Computed values

ordered CdS0.25Se0.25Te0.5 (P3m1) | mBJ | mean electron effective mass: 0.18 m_e